r2SCAN gives S in place of Mo at the coincidence heterointerface of tetragonal MoSi2(110) and N-terminated 2H (wurtzite) AlN(000-1) (substituting for Mo 1.4 Å from the interface plane, one solute atom per 0.71 nm², matched at 4:9 surface cells, rotated by 0.1°, AlN strained by -2.8% and -3.1%) (remark: not checked against measurements; an idealized interface, with no sites tried inside the AlN; may depend strongly on the coverage; the solute relaxes over 1 Å off that site) a segregation energy E_seg (zero: solute substituting in bulk MoSi2, negative: bound) of -3.98 eV.

r2SCAN+rVV10 gives Ta_1 on clean NiAl(110) (remark: this method missed its lab check on barriers) an adatom migration barrier for hopping in the most favorable direction of 0.935 eV and a ΔE_hop, second easiest direction of 1.056 eV.

r2SCAN on HSE06 geometries predicts that Ga-site Ge neighboring Ga-site Mn in wurtzite GaN (charge 0, spin 5/2, about C1 symmetry, nucleus: Mn with 4 N at 2.06 to 2.11 Å, part of the defect and with the most spin) (remark: transition-metal guests' couplings missed their lab check; the orbital term is left out, and may be large) has an A_iso(⁵⁵Mn) of -73.9 MHz and a ⁵⁵Mn anisotropic hyperfine coupling b (A∥ = a + 2b) of -0.93 MHz.

HSE06 gives N-site S neighboring a missing N atom in zinc blende BN (charge +1, spin 1/2, about Cs symmetry, nucleus: B with 3 N at 1.54 to 1.66 Å and 1 B at 2.00 Å, 2.71 Å from the atom with the most spin) (remark: a lower, rearranged state exists; in a test radical the isotropic part was over 25% off the all-electron value) a ¹¹B Fermi contact term A_iso of 66.3 MHz and a dipolar hyperfine coupling T of ¹¹B (A∥ = a_iso + 2T) of 9.46 MHz.

r2SCAN predicts that Co on Hf's site in HfSiO4 (space group I41/amd) (net spin 4 μB at charge -1 and 3 μB at charge -2) (remark: this method missed its lab check) has a trap level E_t − E_v (1-/2-) of 2.14 eV and a trap depth E_c − E_t (1-/2-) of 3.86 eV.

HSE06 on r2SCAN+rVV10 geometries gives polar orthorhombic (Pca21) HfO2 with Y on 6.25% of the cation sites and compensating vacancies on 1.56% of the O sites (clamped to the polar phase's (001) plane at -1% biaxial strain, in its own lowest orientation, one quasi-random Hf30Y2O63 cell) (remark: not checked against measurements) a computed VBM–CBM gap (counting any defect levels) of 4.9 eV.

RPBE on r2SCAN geometries predicts that vacancy-mediated Bi diffusion in Al3Sc (space group #221) (on Al's site, paired with a vacancy of Al, rich limits set by the pure elements or spontaneous vacancies, ignoring other compounds) (remark: the same calculation in r2SCAN missed its lab check; diffusion in real samples may be far faster) has an activation energy of diffusion with equilibrium vacancies, Al-rich of 1.89 eV and an activation energy of diffusion with equilibrium vacancies, Sc-rich of 1.31 eV.

r2SCAN ΔSCF on r2SCAN+rVV10 geometries gives a surface F atom (bonded to Al; 0.1 Å below the adsorbate-free surface's top heavy atom; one of 4 alike) beside intact adsorbed Hf(NMe2)4 on F/AlN(0001) at θ = 0.75 F per surface Al (coverage 1.00 per nm²) (remark: its lab check passed, but had no case like this; the slab has an unscreened polarization field; partly dissociated, with a bond stretched by over 18%; the slab's own field lowers the top's lines by roughly 0.55 eV against the substrate's; a bond of the surface opens) a BE(F 1s) relative to E_vac of the surface prior to adsorption (single-line experimental calibration) of 690.37 eV.